orthorhombic Tl4HgVO5 (space group Cmcm) | PBE+U | formation energy -1.18 eV per atom